DFT results

We ran LAK on r²SCAN geometries on an In atom (neighbours O at 2.04, 2.05, 2.10, 2.24 and 2.32 Å; nearest metal In at 3.06 Å; 2.05 Å from the defect) at an O vacancy (charge +2; the missing O was bonded to 2 In and 1 Ga; nearest metals In at 2.0 Å, In at 2.2 Å, Ga at 2.3 Å, In at 3.6 Å and Zn at 3.8 Å) in In-Ga-Zn oxide (amorphous, 10:1:1 metal atomic ratio) (remark: such values missed their lab check, which had only other elements; a learned potential made the glass; includes a lasting rearrangement of the glass) and found that its quadrupole coupling C_Q of ¹¹⁵In is -245 MHz and its field-gradient asymmetry η is 0.63. We ran DD-r²SCAN on Y_Si in zinc-blende SiGe (#216) (atomically ordered alloy, global-minimum geometry for each charge state q) (remark: not checked against measurements) and found that its lowest principal value of the elastic dipole (positive if it expands the crystal) (charge +1, Fermi level at the valence band top) is 3.6 eV, its middle principal value of the elastic dipole (positive if it expands the crystal) (charge +1, Fermi level at the valence band top) is 7.0 eV and its highest principal value of the elastic dipole (positive if it expands the crystal) (charge +1, Fermi level at the valence band top) is 12.4 eV. When an O atom (neighbours In at 2.08 Å (which has 4 O), In at 2.10 Å (5 O), In at 2.23 Å (5 O), In at 2.56 Å (6 O)) in amorphous InGaZnO4 of low density (4.75 g/cm³) (defect-free, quenched sample 1, 1 eV broadening, energy scale calibrated to ZnO's measured peak) is calculated with LAK with a full core hole on r²SCAN geometries (remark: not checked against measurements; a learned potential made the glass), the peak cross-section of the O K-edge absorption (1st of 4 peaks) is 1.22 Mb, the peak cross-section of the O K-edge absorption (2nd of 4 peaks) is 0.54 Mb, the peak cross-section of the O K-edge absorption (3rd of 4 peaks) is 0.57 Mb and the peak cross-section of the O K-edge absorption (4th of 4 peaks) is 0.41 Mb. We ran LC-ωPBE-D3(BJ)/SMD//B3LYP-D4 with no outer waters and a literature proton hydration energy on the aqueous-phase deprotonation [Al(OH)(H2O)5]²⁺ → [Al(OH)2(H2O)3]⁺ + H⁺ + H2O (remark: the same calculation in ωB97M-V/SMD missed its lab check; the method's mean absolute error on like measurements is 4.1 log units) and found that its pKa at 25 °C is 1.3. We ran r²SCAN+rVV10 on the band of the antisymmetric deformation of CH3 bonded to C (mixed with the scissor of CH2 bonded to C and N; antisymmetric deformation of CH3 bonded to N; 7 modes per cell) at the reacting site after the step Si-H* + Hf(NEtMe)4 → Si-Hf(NEtMe)3* + HNEtMe on Si(100)-(2×1), with one H on each dimer atom (1.2 nm² cell) (remark: the product may have lower forms) and found that its share of the named motion in the band is 61 %. When a Zn atom (neighbours O at 1.98, 2.06, 2.08 and 2.32 Å; H at 1.71 Å; nearest metal Zn at 2.82 Å; 1.71 Å from the defect) at interstitial H (charge -1; as H on metal; nearest metals Zn at 1.7 Å, Zn at 1.8 Å, In at 2.7 Å, Zn at 2.7 Å and Zn at 2.9 Å) in amorphous indium-zinc oxide (1:3 In:Zn) is calculated with r2SCAN meta-GGA (remark: not checked against measurements; a learned potential made the glass; usually not the lowest form at this charge; without the cell's charged background, about 0.2 eV higher per unit of positive charge; with the core hole its sign may differ), the initial-state Zn 1s binding-energy shift (relative to its element's mean in the defect-free film) is 0.42 eV and the initial-state Zn 1s binding-energy shift (relative to the same atom without the defect) is 0.39 eV. We ran PBEsol ΔSCF on r²SCAN+rVV10 geometries on an F atom (bonded to O of the surface) of reacted F2 (split into F (on Si) and FHO (with OH from the slab, with no bond to the surface)) on amorphous SiO2 with 4.1 OH groups/nm² (areal coverage of 0.69 per square nanometer) (remark: its lab check passed, but had no case like this; one small patch, and a learned potential made the glass; the surface is metastable, as it has a lower form; other products may be lower; less sure, as electrons probably drifted into a level that the hole pulls down) and found that its core-level F 1s binding energy (from the vacuum level of the adsorbate-free surface, calibrated to one measured line) is 692.59 eV. We ran scalar-relativistic r²SCAN on the boron–tantalum neutral-atom pair in isolation (sign convention: + for a positive Ta end, state: lowest found) and found that its dipole moment (0.15 Å apart) is 0.18 D, its dipole moment (0.2 Å apart) is 0.23 D, its dipole moment (0.25 Å apart) is 0.76 D, its dipole moment (0.3 Å apart) is 0.95 D, its dipole moment (0.35 Å apart) is 1.05 D and its dipole moment (0.4 Å apart) is 1.08 D. When the gas-phase ion-pair formation e⁻ + SbH2(tBu) → SbH2⁻ + tBu⁺ + e⁻ is calculated with PBE0-D3(BJ)//ωB97X-D3(BJ) (remark: not checked against measurements), the thermochemical threshold energy at 0 K is 7.39 eV. We ran RPBE//rev-vdW-DF2 on the C2H5_ads → CH3CH_ads + H_ads step on the Ru/Si-terminated surface of CsCl-type RuSi(110) (remark: not checked against measurements) and found that its reaction energy (each species adsorbed separately) is 0.78 eV. We ran transition-state theory on r²SCAN+rVV10 on one CO molecule in porous organosilicate glass (SiCOH) with a CH3:Si ratio of 2:3 (Si27C18O45H54 model) (at the bottleneck of one simulation cell, centered 3.24 Å from the nearest atom of the unperturbed glass, shortest guest–host contact C···H 2.95 Å) (remark: not checked against measurements; the glass is a bond-switching model; what the saddle joins is unconfirmed; a lower path may be missing; the top is approximate, as no saddle converged; uncertain by an order of magnitude or more; a real film may be far more permeable) and found that its log10 of the permeability in mol/(m s Pa) (that cell's, dilute gas, 25 °C) is -10.6, its log10 of the permeability in mol/(m s Pa) (that cell's, dilute gas, 200 °C) is -11.3 and its log10 of the permeability in mol/(m s Pa) (that cell's, dilute gas, 400 °C) is -11.5. We ran DLPNO-CCSD(T)/CBS//B3LYP-D4 plus ωB97M-V/SMD solvation on the aqueous cleavage of the Si-Si bond of Si(OH)F2-SiH3 (a cluster model of silicon) by F⁻ (3 further explicit waters, etchant at 1 mol/L, an alternative to the lowest path found, associative path) (remark: this method missed its lab check) and found that its Gibbs energy barrier at 25 °C (largest rise from the reactants or any minimum reached first) is 72.6 kJ/mol.